DFT results

Within r2SCANh, Ca3PN (space group Pnma) is found to have a theoretical minimum vertical gap between the valence and conduction bands of 2.13 eV, a theoretical density of 2.63 g/cm^3 and a formation energy ΔE_cp relative to the most competing phases of -104 meV per atom.
Within HSE06 hybrid DFT, V2BiNaO6 (space group #99) is found to have a theoretical minimum vertical gap between the valence and conduction bands of 3.30 eV.
Within DFT (PBE), AgKF4 (space group #140) is found to have a theoretical minimum vertical gap between the valence and conduction bands of 1.86 eV.
Within r2SCAN+rVV10, LaOSe (space group #14) is found to have a theoretical minimum vertical gap between the valence and conduction bands of 1.50 eV.
Within HSE06 hybrid DFT, ScLiK2Sb2 (space group #72) is found to have a theoretical minimum vertical gap between the valence and conduction bands of 1.50 eV.
Within HSE06 hybrid DFT, CuAgCs2O2 (space group #12) is found to have a theoretical minimum vertical gap between the valence and conduction bands of 2.38 eV.
Within HSEsol, tetragonal AuCsCl3 perovskite is found to have a theoretical minimum vertical gap between the valence and conduction bands of 1.58 eV, a theoretical density of 4.84 g/cm^3 and a formation energy ΔE_cp relative to the most competing phases of -11 meV per atom.
ScLi3O3 (space group #193) was studied in r2SCAN meta-GGA, where its theoretical minimum vertical gap between the valence and conduction bands equals 4.53 eV.
KCaAs (space group P-6m2) was studied in r2SCAN meta-GGA, where its theoretical minimum vertical gap between the valence and conduction bands equals 0.51 eV.
HgTl2SiPo4 (space group I-42m) was studied in HSE06 hybrid DFT, where its theoretical minimum vertical gap between the valence and conduction bands equals 0.54 eV.
PbLi4O4 (space group #63) was studied in DFT (PBE), where its theoretical minimum vertical gap between the valence and conduction bands equals 1.46 eV.
Within HSEsol, AgBa2Sb (space group #225) is found to have a theoretical minimum vertical gap between the valence and conduction bands of 0.86 eV, a theoretical density of 6.02 g/cm^3 and a formation energy ΔE_cp relative to the most competing phases of 47 meV per atom.